MS-PBEl gives an AuSb(001) slab in #62 (film thickness 11.2 Å) (remark: doubtful: it includes the strain energy of another functional's geometry) a specific surface energy of 0.35 J/m².
r2SCAN gives a Pb3S2Se(100) slab in #71 (film thickness 4.2 Å) a specific surface energy of 0.22 J/m².
HSE06 gives a Sc2Pd2Ge3(010) slab in #63 (film thickness 8.8 Å) (remark: doubtful: it includes the strain energy of another functional's geometry) a specific surface energy of 1.00 J/m².
rSCAN predicts that the (100) surface of arsenopyrite-type RhP2 in P21/c (5.3 Å film) (remark: doubtful: it includes the strain energy of another functional's geometry) has a specific surface energy of 1.22 J/m².
vdW-DF3-opt2 predicts that a MgYScAl(110) slab in #216 (film thickness 7.5 Å) (remark: doubtful: it includes the strain energy of another functional's geometry) has a specific surface energy of 1.27 J/m².
HISS+SOC gives a Sc2Zr2N3(001) slab in #12 (film thickness 5.4 Å) (remark: doubtful: it includes the strain energy of another functional's geometry) a specific surface energy of 2.18 J/m².
vdW-DF predicts that an Ir5Rh4(001) slab in #139 (film thickness 7.6 Å) (remark: doubtful: it includes the strain energy of another functional's geometry) has a specific surface energy of 2.61 J/m².
HISS gives an Al2SSe2(110) slab in #44 (film thickness 10.8 Å) (remark: doubtful: it includes the strain energy of another functional's geometry) a specific surface energy of 0.48 J/m².
r²SCAN+rVV10 predicts that a Ca4PdIn(110) slab in #15 (film thickness 14.5 Å) (remark: doubtful: it includes the strain energy of another functional's geometry) has a specific surface energy of 0.73 J/m².
HSE06 gives the (110) surface of CoPtNi3Al3 in P4mm (8.0 Å film) (remark: doubtful: it includes the strain energy of another functional's geometry) a specific surface energy of 1.96 J/m².
PBEsol predicts that the (11-20) surface of SrGaSi in P-6m2 (16.6 Å film) has a specific surface energy of 0.90 J/m².
r2SCAN predicts that a Ba9In4(101) slab in #87 (film thickness 5.4 Å) has a specific surface energy of 0.33 J/m².
PBEsol predicts that a BaCa2Mg2In2(11-20) slab in #166 (film thickness 10.2 Å) has a specific surface energy of 0.72 J/m².
r2SCAN gives a CoPt2Al4(0001) slab in #166 (film thickness 13.5 Å) a specific surface energy of 1.50 J/m².
SevenNet-0 (machine-learned potential) gives a half-Heusler MnRhSb(110) slab (film thickness 8.5 Å) a specific surface energy of 1.27 J/m².
N12 gives a lutetium(III) oxide(10-11) slab in #167 (film thickness 9.2 Å) (remark: doubtful: it includes the strain energy of another functional's geometry) a specific surface energy of 1.74 J/m².
r2SCAN gives the (010) surface of InAlBSb3 in Imm2 (8.3 Å film) a specific surface energy of 0.50 J/m².
BEEF-vdW predicts that a PdAu3Sn6(001) slab in #14 (film thickness 4.8 Å) (remark: doubtful: it includes the strain energy of another functional's geometry) has a specific surface energy of 0.39 J/m².
EAM (force field) gives a Ta2Al(001) slab in #141 (film thickness 6.5 Å) a specific surface energy of 1.09 J/m².
vdW-DF-cx predicts that the (010) surface of Au2ZnAl2 in Pmmn (8.7 Å film) (remark: doubtful: it includes the strain energy of another functional's geometry) has a specific surface energy of 1.27 J/m².
LDA predicts that a LiZrRhSn(110) slab in #216 (film thickness 9.0 Å) (remark: doubtful: it includes the strain energy of another functional's geometry) has a specific surface energy of 1.85 J/m².
LDA gives a Ti2In2N(10-11) slab in #166 (film thickness 5.4 Å) (remark: doubtful: it includes the strain energy of another functional's geometry) a specific surface energy of 1.93 J/m².
HSE06 predicts that a BaYZn2Ge2(11-20) slab in #164 (film thickness 4.2 Å) (remark: doubtful: it includes the strain energy of another functional's geometry) has a specific surface energy of 0.94 J/m².
LDA predicts that an Ag6Al(11-20) slab in #148 (film thickness 3.8 Å) has a specific surface energy of 1.56 J/m².
PET-OMAD-S (machine-learned potential) predicts that an Y2HfO5(001) slab in #63 (film thickness 10.8 Å) has a specific surface energy of 1.38 J/m².
optB88-vdW gives the (100) surface of Pb3CdS4 in Imm2 (4.1 Å film) a specific surface energy of 0.33 J/m².
PET-OMat-S (machine-learned potential) predicts that a BaPt3(11-20) slab in #166 (film thickness 9.1 Å) has a specific surface energy of 1.10 J/m².
PBEsol gives a Co6BSn2(111) slab in #225 (film thickness 12.9 Å) a specific surface energy of 1.98 J/m².
r2SCAN gives the (11-20) surface of Au2AgInSb in P3m1 (4.3 Å film) a specific surface energy of 0.56 J/m².
N12 gives the (110) surface of Ti2Nb2CN3 in P4mm (6.5 Å film) (remark: doubtful: it includes the strain energy of another functional's geometry) a specific surface energy of 1.38 J/m².
HSE12s gives a Ti3Nb2C2N3(110) slab in #139 (film thickness 8.6 Å) (remark: doubtful: it includes the strain energy of another functional's geometry) a specific surface energy of 1.54 J/m².
r²SCAN+SOC predicts that a Ca6Pd2Ge(10-10) slab in #189 (film thickness 20.1 Å) (remark: doubtful: it includes the strain energy of another functional's geometry) has a specific surface energy of 0.58 J/m².